Computed values

[DFT-PBEsol] BrLa5Sb3 (P63/mcm, no. 193), Br_Sb^0 defect, 36-atom host supercell, chemical potentials taken from the elemental phases: defect formation energy = 0.28 eV
[DFT (r2SCAN)] SrPd2SnAs (strontium palladium tin arsenide) (P4/nmm, no. 129), V_As^0 defect, 30-atom host supercell, chemical potentials taken from the elemental phases: defect formation energy = 1.09 eV
[PET-OMat-S (machine-learned potential)] Ba2RuN2 (barium ruthenium nitride) (I4/mmm, no. 139), V_N^0 defect, 25-atom host supercell, chemical potentials taken from the elemental phases: defect formation energy = 2.94 eV
[DFT-PBEsol] Ba4ZnAl intermetallic (P4/mmm, no. 123), Ba_i^0 defect, 24-atom host supercell, chemical potentials taken from the elemental phases (remark: doubtful: a label or description may not fit the structure that was computed): defect formation energy = 1.27 eV
[DFT-PBEsol] Nb2RuPd5 intermetallic (Pbam, no. 55), N_i^0 defect, 32-atom host supercell, chemical potentials taken from the elemental phases: defect formation energy = 0.70 eV
[r2SCAN+SOC] Ca3Pd2Ag intermetallic (P4/mmm, no. 123), V_Pd^0 defect, 24-atom host supercell, chemical potentials taken from the elemental phases (remark: doubtful: it includes the strain energy of another functional's geometry): defect formation energy = 1.31 eV
[hybrid DFT (HSE06)] SnGeSe4 (Pc), neutral Ge interstitial, 36-atom cell, from the pure elements: defect formation energy = 1.24 eV
[r2SCAN+rVV10] AlB4N5 (Imm2, no. 44), V_Al^0 defect, 50-atom host supercell, chemical potentials taken from the elemental phases: defect formation energy = 6.08 eV
[DFT (r2SCAN)] InCoTiS3 (indium cobalt titanium sulfide) (P21/m, no. 11), V_Co^0 defect, 36-atom host supercell, chemical potentials taken from the elemental phases: defect formation energy = 0.43 eV
[DFT (LDA)] Ba2MgO6Sb (Fm-3m, no. 225), N_i^0 defect, 30-atom host supercell, chemical potentials taken from the elemental phases (remark: doubtful: it includes the strain energy of another functional's geometry): defect formation energy = 0.22 eV
[DFT (r2SCAN)] GeO16SiSn12 (P3m1, no. 156), Sn_i^0 defect, 30-atom host supercell, chemical potentials taken from the elemental phases: defect formation energy = 2.53 eV
[PET-MAD-S 1.6 (machine-learned potential)] Sn7Ge6Si3 (Pm), neutral Ge vacancy (site 4 of 6), 32-atom cell, from the pure elements: defect formation energy = 0.95 eV